{"compound": "ordered AlSb0.125As0.875", "space_group": "F-43m, cubic", "system": "substitutional Ta on the Al site, ordered alloy, 16e, As×4 at 2.48 Å on average", "method": "r²SCAN", "Bader charge of the Ta atom (defect charge +2) [e]": 1.61, "Bader charge of the Ta atom (defect charge +1) [e]": 1.48, "Bader charge of the Ta atom (defect charge 0) [e]": 1.30}